Computed values

Compound; Space group; Functional; Remark; Mixing energy relative to Cs2CaTe2 and Cs2CaS2 in the Ibam structure [meV atom⁻¹]
Cs2CaTeS; Ima2; OFR2; doubtful: the cell and its end members may not have kept one structure; 9.101